Simulation summary

Formula, System, Method, Remark, Result
P substituting for Si at the TaSi2(10-10)/Si(001) interface, 1.12×10¹⁴ per cm², HSE06, an idealized interface; the same calculation in r2SCAN failed its lab check, electron barrier height 0.58 eV; p-type Schottky barrier height 0.57 eV
NbPd3/SiGe(001) Schottky contact, -, r2SCAN with HSE06 band edges, this method failed its lab check, n-type SBH 0.61 eV; p-type SBH 0.42 eV
Ti5Ge3/Si(001) Schottky contact, -, r2SCAN with HSE06 band edges, -, n-type SBH 0.33 eV; p-type SBH 0.79 eV
Er5Si3 on Ge(111), -, r2SCAN with HSE06 band edges, 4f levels left out, n-type SBH 0.47 eV; p-type SBH 0.18 eV